| Formula | Symmetry | System | Method | Remark | Result | expt. |
|---|---|---|---|---|---|---|
| CdAuRbS2 | No. 54 | neutral S vacancy, 40-atom supercell | DD-RSH-CAM | - | theoretical largest energy gap near the Fermi level 3.442 eV; theoretical E_gap (HOMO-LUMO) 3.442 eV | undoped CdAuRbS2 (orthorhombic): band gap = 2.81 eV |
| Ti2C | No. 141 | Ta replacing Ti, 1/16 substitution | r2SCAN+SOC | - | DOS within ~0.4 eV of EF 0.496 states/eV per atom | - |
| K2AgAuSeS | Cm | - | HSE06 | - | theoretical band gap 1.24 eV | - |
| AgAu9Mn2 | No. 123 | neutral H interstitial, 24-atom supercell, referenced to the pure elements | SOGGA | not the ground state; doubtful: it includes the strain energy of another functional's geometry | defect formation energy 0.51 eV | - |
| zircon-type VTmO4 | - | (110) face, film thickness 5.0 Å | r2SCAN | - | magnetization M 0.33 μB per atom | - |
| Al2NbTi | No. 119 | Sn replacing Al (site 1 of 2), 1/18 substitution | r2SCAN | - | energy of substitution 0.40 eV | - |
| NiK2O2 | No. 139 | (110) face, film thickness 11.1 Å | LDA+U | - | ionization energy 4.21 eV | - |
| PdMgCa | No. 62 | (100) face, film thickness 14.5 Å | HSE06 | - | work function Φ 3.69 eV | - |
| Al3Ga5P8 | No. 8 | neutral Ga vacancy (site 1 of 5), 32-atom supercell | r2SCAN+D3(BJ) | doubtful: the moment doesn't fit the electron count, so bands are partly filled on this k-mesh | theoretical largest energy gap near the Fermi level 1.345 eV; theoretical E_gap (HOMO-LUMO) 0.000 eV | - |
| SrCuO2 | Cmcm | (100) surface, 8.9 Å film | r2SCAN | - | γ_surf 1.11 J/m2 | - |
| Ir2Co | C2/m | (100) surface, 4.7 Å film | BLYP | doubtful | work function Φ 4.62 eV | - |
| Zn2AuMg | No. 119 | (100) face, film thickness 6.1 Å | PBEsol | - | work function Φ 4.11 eV | - |
| V2Zr4C3N3 | No. 156 | Co replacing vanadium (next to 6 N), 1/6 substitution | PBEsol+DMFT | - | largest paramagnetic-state d-shell local moment at long times 1.836 μB; largest instantaneous d-electron local moment 2.018 μB | - |
| Pt4BaSi4 | No. 87 | Sr replacing Ba, 1/4 substitution | r2SCAN+SOC | - | DOS within ~0.4 eV of EF 0.257 states/eV per atom | - |
| NiPdCo3Fe5 | No. 99 | (110) face, film thickness 5.7 Å | PBEsol | - | magnetization M 2.04 μB per atom | - |
| zircon VScO4 | - | Ge replacing O, 1/24 substitution | MS0 | doubtful: it includes the strain energy of another functional's geometry | energy of substitution 6.82 eV | - |